Calculated properties

r²SCAN predicts that antimony-121 Mössbauer spectra of AgCu₄Sr₂Sb₃ (P4̄m2) has a mean isomer shift δ with respect to InSb of 1.50 mm/s.
r2SCAN+rVV10 gives antimony-121 Mössbauer spectra of Sb₃AsTe₆ (P2₁/m) a mean isomer shift δ with respect to InSb of -5.84 mm/s.
r2SCAN+rVV10 predicts that antimony-121 Mössbauer spectra of Ba₂SbBr (C2/c) has a mean isomer shift δ with respect to InSb of 1.10 mm/s.
r²SCAN gives antimony-121 Mössbauer spectra of GaTi₁₀Sb₅ (I422) a mean isomer shift δ with respect to InSb of 2.30 mm/s.
r2SCAN+rVV10 predicts that antimony-121 Mössbauer spectra of HgSb₂Se₄ (C2/m) has a mean isomer shift δ with respect to InSb of -6.52 mm/s.
r2SCAN+rVV10 predicts that antimony-121 Mössbauer spectra of Ag₄Sr₃Sb₄ (Immm) has a mean isomer shift δ with respect to InSb of 0.88 mm/s.
r2SCAN+rVV10 gives antimony-121 Mössbauer spectra of BiSb₃Te₆ (R3m) a mean isomer shift δ with respect to InSb of -6.19 mm/s.
r2SCAN+rVV10 gives antimony-121 Mössbauer spectra of Y₅Sb₃ (Pnma) a mean isomer shift δ with respect to InSb of 1.76 mm/s.
r²SCAN gives antimony-121 Mössbauer spectra of Pd₃NiLa₂Sb₄ (P4̄m2) a mean isomer shift δ with respect to InSb of 0.72 mm/s.
r²SCAN gives antimony-121 Mössbauer spectra of Ag₂CaSb₂ (Cmcm) a mean isomer shift δ with respect to InSb of -0.82 mm/s.
r²SCAN predicts that antimony-121 Mössbauer spectra of Ir₃NiCa₂Sb₄ (P4̄m2) has a mean isomer shift δ with respect to InSb of 2.19 mm/s.
r2SCAN+rVV10 predicts that antimony-121 Mössbauer spectra of SnSb₇ (Pm) has a mean isomer shift δ with respect to InSb of -2.36 mm/s.
r²SCAN predicts that antimony-121 Mössbauer spectra of Pt₃RhLa₂Sb₄ (P4̄m2) has a mean isomer shift δ with respect to InSb of 0.97 mm/s.
r²SCAN predicts that the 121Sb Mössbauer spectrum of RhPtSb4 (P21/c) has a mean isomer shift δ with respect to InSb of -0.53 mm/s.
r²SCAN gives the 121Sb Mössbauer spectrum of SrPd2Sb2 (P21/m) a mean isomer shift δ with respect to InSb of 0.23 mm/s.
r²SCAN gives antimony-121 Mössbauer spectra of MnPb₄Sb₆S₁₄ (P2₁/c) a mean isomer shift δ with respect to InSb of -5.36 mm/s.
r²SCAN gives antimony-121 Mössbauer spectra of PtTi₁₀Sb₅ (I422) a mean isomer shift δ with respect to InSb of 2.37 mm/s.
r2SCAN+rVV10 predicts that antimony-121 Mössbauer spectra of Sb₂TeCl (R3̄m) has a mean isomer shift δ with respect to InSb of -5.24 mm/s.
r²SCAN predicts that antimony-121 Mössbauer spectra of Pd₃NiSr₂Sb₄ (P4̄m2) has a mean isomer shift δ with respect to InSb of 0.35 mm/s.
r²SCAN predicts that the 121Sb Mössbauer spectrum of Au7Sb3 (Immm) has a mean isomer shift δ with respect to InSb of -1.96 mm/s.
r2SCAN+rVV10 predicts that antimony-121 Mössbauer spectra of ZnLa₂Sb₄ (P4̄m2) has a mean isomer shift δ with respect to InSb of -0.13 mm/s.
r2SCAN+rVV10 predicts that antimony-121 Mössbauer spectra of La₄Sb₂AsTe (P2/m) has a mean isomer shift δ with respect to InSb of 1.11 mm/s.
r²SCAN predicts that antimony-121 Mössbauer spectra of Rh₃V₂MgSb₃ (Cc) has a mean isomer shift δ with respect to InSb of 2.44 mm/s.
r2SCAN+rVV10 gives antimony-121 Mössbauer spectra of Sb₄Te₃ (R3̄m) a mean isomer shift δ with respect to InSb of -4.47 mm/s.
r²SCAN predicts that antimony-121 Mössbauer spectra of AuRh₃La₂Sb₄ (P4̄m2) has a mean isomer shift δ with respect to InSb of 1.57 mm/s.
r2SCAN+rVV10 predicts that antimony-121 Mössbauer spectra of Rb₂Sb₄S₇ (P1̄) has a mean isomer shift δ with respect to InSb of -4.47 mm/s.
r2SCAN+rVV10 predicts that antimony-121 Mössbauer spectra of ZnCaSb₂ (I4/mmm) has a mean isomer shift δ with respect to InSb of -0.34 mm/s.
r2SCAN+rVV10 gives the 121Sb Mössbauer spectrum of MnIrSb6 (C2/m) a mean isomer shift δ with respect to InSb of -0.61 mm/s.
r²SCAN gives antimony-121 Mössbauer spectra of AuPd₃Ca₂Sb₄ (P4̄m2) a mean isomer shift δ with respect to InSb of 0.14 mm/s.
r2SCAN+rVV10 predicts that antimony-121 Mössbauer spectra of HgCaBaSb₂ (Cmc2₁) has a mean isomer shift δ with respect to InSb of 0.64 mm/s.
r²SCAN gives antimony-121 Mössbauer spectra of RhCo₃Sb₄ (P2/m) a mean isomer shift δ with respect to InSb of 1.13 mm/s.
r2SCAN+rVV10 predicts that antimony-121 Mössbauer spectra of AuCoSb₆ (C2/m) has a mean isomer shift δ with respect to InSb of -1.53 mm/s.